O vacancy near the a-Al₂O₃/ZnO(11-20) interface, 5.5 Å into the ZnO from interface 1, total charge +2, reaction: H in the O vacancy + H on a nearby anion → the vacancy + H2 by r²SCAN (remark: one path at one site in one model; not checked against measurements) => reverse barrier 0.41 eV
SiHI2 adsorbed on Si-terminated Mo3Si(110) precovered with 11.8 Si per nm², 1.35 nm² cell by rev-vdW-DF2 => shortest bond from adsorbate Si to surface Si 2.33 Å, longest I-Si bond length within the adsorbate 2.48 Å, Si-H bond length within the adsorbate 1.50 Å
diamond-cubic germanium, phosphorus–vacancy pair (PGe–VGe), total spin moment of 0 μB in the -1 charge state and 1 μB in the -2 charge state by HSE06 (remark: the spin is unsure; depends on the cell's size) => transition level above valence band (-1/-2) 0.42 eV, transition level below conduction band (-1/-2) 0.38 eV
Al(CH3)2Cp adsorbed on Al-terminated D023-ZrAl3(110) by optB88-vdW//rev-vdW-DF2 (remark: the same calculation in rev-vdW-DF2 missed its lab check; some starts fell apart, so it may be short-lived) => formation energy (against Al(CH3)2Cp(g)) -1.38 eV, formation energy (against Al(s), CH4(g) and H2(g)) 5.47 eV
amorphous multicomponent oxide with In, Ga and Zn cations in a mole ratio of 2:3:1, O atom (bonded to 1 In and 2 Ga at 1.86 to 2.23 Å), melt-quench model no. 6, without defects by r2SCAN with semicore states (remark: such values missed their lab check; a learned potential made the glass) => quadrupole coupling C_Q of ¹⁷O 5.21 MHz
monoclinic zirconium(IV) oxide, carbon on the oxygen site next to magnesium on the zirconium site (CO–MgZr), charge -2, on the O site with 3 Zr at 2.05 to 2.16 Å, atom: Mg with 6 O at 2.03 to 2.32 Å, part of the defect by HSE06 ΔSCF on r2SCAN geometries (remark: such values missed their lab check, which had only other elements; the frozen core may make Mg's shifts 10 to 20% too large) => core-level Mg 2p binding-energy shift (relative to Mg on Zr's site at charge -2) 0.13 eV
thermal ALD of ruthenium films on Ru(10-11) from [Ru(acac)3] with consecutive O₂ and H₂ exposures, doses: 10 Pa for 2 s then 100 Pa for 10 s then 100 Pa for 10 s, with 5 s purges, acac: acetylacetonate by a mean-field microkinetic model on r2SCAN+rVV10//rev-vdW-DF2 (worse than guessing on published processes) (remark: this model missed its lab check; the precursor already loosens a ligand as it lands; the model has no sink for the precursor's carbon, so any that stays limits growth; saturation is unsure, as dense layers rebuild the surface; self-limited growth) => net Ru growth per cycle (200 °C) 0.74 atoms/nm², net Ru growth per cycle (300 °C) 1.3 atoms/nm², net Ru growth per cycle (400 °C) 1.5 atoms/nm²
H-terminated Si₀.₅Ge₀.₅(100)-(2×1) (one H per dimer atom), Ti atom (in C6H18N3Ti; bonded to 3 N, and to Si of the surface) of the adsorbed product of the step Si-H* + Ti(NMe2)4 → Si-Ti(NMe2)3* + HNMe2, surface concentration Γ = 0.82 nm⁻² by PBEsol ΔSCF on r2SCAN+rVV10 geometries (remark: its lab check passed, but had no case like this; one random arrangement of the alloy; its calibration, in a metal, may not carry over; the product may have lower forms; less sure for a transition metal in a compound) => core-level Ti 2p3/2 binding energy (from the vacuum level of the adsorbate-free surface, calibrated to one measured line) 459.96 eV